Calculated properties

## alpha-quartz SiO2 in P3221, Ga on Si's site next to interstitial H, charge -1, spin 1/2, about C1 symmetry, nucleus: Ga with 3 O at 1.82 to 1.93 Å, part of the defect and with the most spin
hybrid DFT (HSE06) results
remark: this charge is never the stable one
⁶⁹Ga quadrupole coupling constant: 20.1 MHz
EFG asymmetry parameter η: 0.51
Voronoi spin population of the atom: 0.557 electrons
s contribution to the site's PAW-sphere spin magnetisation: 0.224 electrons
PAW-sphere p spin population of the atom: 0.147 electrons
d contribution to the site's PAW-sphere spin magnetisation: 0.003 electrons

## the reaction MoONCl2* → MoONCl* + Cl* on Mo/N-terminated β-Mo2N(001)
optB88-vdW//rev-vdW-DF2 results
remark: the same calculation in rev-vdW-DF2 missed its lab check
forward activation barrier from the adsorbed reactant: 0.13 eV

## OSG (SiCOH) with one methyl group per Si atom (modeled as Si22C22O33H66), reaction Si-CH3 + HCl → Si-Cl + CH4 of one molecule with one Si-CH3 bond, bond with min. ETS among those tested
r²SCAN on r²SCAN+rVV10 geometries results
remark: barely checked against measurements; the glass is a bond-switching model; probably about 0.2 eV too low, to judge by coupled cluster on molecules
reaction barrier measured from the molecule's most stable state beside the bond: 1.52 eV

## chlorine incorporated in place of oxygen in an amorphous In-Ga-O network (In-to-Ga ratio of 1 to 2), Fermi energy set to the CBM, with respect to ½Cl2 and ½O2
DFT (r2SCAN) results
remark: a learned potential made the glass; not checked against measurements; some of its traps are shallow in r2SCAN, and may ionise in a larger cell
std. dev. of formation energy over sites, q = -1: 0.60 eV

## amorphous InGaZnO_x (In/Ga/Zn molar ratio 5/1/6), Zn atom (neighbours O at 1.98, 1.98, 2.04, 2.08 and 2.43 Å; nearest metal Zn at 2.90 Å), non-defective cell, melt-quench realization 4
DFT (r2SCAN) results
remark: not checked against measurements; a learned potential made the glass
initial-state contribution to the Zn 1s binding energy shift from the average over Zn atoms in the defect-free film: 0.11 eV

## NH/Cu(111), clean surface, 1.14 intact molecules per nm²
vdW-DF2 results
remark: the same calculation in r2SCAN+rVV10 missed its lab check
electronic adsorption energy ΔE_ads, exothermic negative: -3.38 eV

## AlEt3 adsorbed on fluorinated monoclinic HfO2(001), with 7.6 bridging F per nm², 0.95 intact molecules per nm²
r²SCAN+rVV10 results
remark: one of several forms of this termination; the surface is metastable, as it has a lower form
net atoms-in-molecules (Bader) charge on the adsorbate: 0.23 e
ΔE_vac on adsorption: -0.14 eV

## the aqueous cleavage of the Si-O bond of Si(OH)F2-OSiH3 (a cluster model of SiO2) by F⁻ with NH4⁺, 3 further explicit waters, etchant at 1 mol/L, its parts already together, associative path
ωB97M-V/SMD//B3LYP-D4 results
remark: this method missed its lab check; the vibrations don't confirm a saddle
ΔG‡ of TS4 (Si–O bond scission) measured from the separated reactants at 25 °C: 30.1 kJ/mol

## decomposition CH2CHCHC* → CHCHCHC* + H* over Al-terminated γ-TiAl(110)
rev-vdW-DF2 results
remark: this method missed its lab check
forward activation barrier from the adsorbed reactant: 0.59 eV

## amorphous Ga-Zn-O with Ga:Zn = 1:2, Ga atom (neighbours O at 1.81, 1.83, 1.86 and 1.87 Å; nearest metal Zn at 2.82 Å; 4.49 Å from the defect) at an O vacancy (charge +1; the missing O was bonded to 4 Zn; nearest metals Zn at 1.8 Å, Zn at 2.2 Å, Zn at 2.2 Å, Zn at 2.5 Å and Zn at 3.3 Å)
HSE06 on r²SCAN geometries results
remark: not checked against measurements; a learned potential made the glass; it may ionize in a larger cell; this method's Ga and In couplings were 30 to 70% too small in two measured radicals; the isotropic part lacks core polarization; this form is never the stable one in HSE06
⁶⁹Ga isotropic hyperfine coupling constant: 93.0 MHz
principal value of A(⁶⁹Ga) with the smallest magnitude: 91.0 MHz
principal value of A(⁶⁹Ga) with the second-largest magnitude: 91.0 MHz
⁶⁹Ga hyperfine tensor eigenvalue of greatest magnitude: 98.0 MHz

## C2H5 on Al-terminated theta-phase CuAl2(001) with a preadsorbed nitrogen density of 10.9 × 10¹⁴ atoms/cm², slab area 1.46 × 10⁻¹⁴ cm² per cell
rev-vdW-DF2 results
remark: this method missed its lab check on clean surfaces; the surface itself rearranges; may include a further rebuilding of the surface
formation energy relative to CH4(g) and H2(g): 1.13 eV
change in adsorbate binding energy from the clean surface (positive = weakened, negative = strengthened): 0.28 eV

## hydroxylated monoclinic ZrO2(-111), with 4.5 bridging OH per nm², ethanol adsorbed, 1.33 nm² cell
rev-vdW-DF2//r²SCAN+rVV10 results
remark: not checked against measurements; includes a rearrangement of the surface
molecular adsorption energy, E(surface + molecule) − E(surface) − E(molecule): -1.24 eV

## Fe_Li defect at the (11-20) 180° domain wall in R3c LiNbO3, Y domain wall, defect in charge state +2 at fractional (0.25, 0.25, 0.25) of the non-polar rhombohedral parent cell, 82 Å² of wall area per defect
PBEsol on r²SCAN+rVV10 geometries results
remark: not checked against measurements
Eb of the pristine domain wall (same wall area): 0.172 eV

## conversion of H2O and SnH3(SiH3) to SiH3(OH) and SnH4 in an aqueous medium, purely implicit solvation in pure water, undissociated molecules at 1 M
r²SCAN-D4/SMD//B3LYP-D4 results
remark: checked against only a few measurements
Gibbs free energy change for the reaction at 25 °C: -54.1 kJ/mol

## MoP in #187, isolated 0.84 nm thick (10-10) slab, 6-atomic-layer slab, asymmetric termination, ordered N adsorption on the P-terminated top side at a coverage of 9.7 × 10¹⁴ atoms/cm²
RPBE on rescaled r²SCAN geometries results
remark: not checked against measurements
E_ads per N atom (vs. ½ N2, negative = exothermic, ZPE excluded): 1.27 eV

## a-Al2O3-coated a-InGaZnO4, In atom (bonded to 6 O at 2.06 to 2.33 Å; 3.5 Å from the defect's centre; 4.3 Å into the amorphous InGaZnO4 from the interface) at a Ga vacancy with added 2 H (charge +1; 2.0 Å into the amorphous InGaZnO4 from the interface) in a stack
HSE06 ΔSCF results
remark: atoms' shifts narrowly missed their lab check; one small model of the interface; includes a wider rearrangement of the stack; a lower structure may be missing
ΔBE (In 3d, same atom, with defect minus without): -0.29 eV